[HSE06+D3(BJ)] Te₂O₂SeS (space group Pm) (remark: doubtful: the cell and its end members may not have kept one structure): ΔH_mix relative to TeOSe (P21/m) and TeOS (P21/m) = 2.471 meV/atom